Computed values

HISS gives the Vac<sub>Mo</sub><sup>0</sup> defect in tetragonal Mo2 Nb1 W3 [P4/mmm] (24-atom cell) a density of electronic states g(E) within roughly 0.4 eV on either side of the Fermi level of 0.426 states/eV per atom.
HSE12s gives the (0 0 1) face of pyrite-type SnN<sub>2</sub> (10.2 Å film) (remark: doubtful: it includes the strain energy of another functional's geometry) a surface energy γ of 1.72 J m-2.
DFT-PBEsol predicts that the (11-20) face of trigonal Ga4 N1 P2 Sb1 [P3m1] (5.7 Å film) has an electron affinity χ of 4.39 eV.
DFT-PBEsol predicts that the As<sub>S</sub> defect (site 3 of 4) in monoclinic Pb4 S4 Se3 Sn3 [Cm] (1 in 12) has an a of 7.211 Å, a lattice parameter b of 4.188 Å, a unit-cell parameter c of 24.14 Å, an average distance from the impurity site to the 6 nearest atoms of 2.927 Å and a volume change per atom of -0.052 %.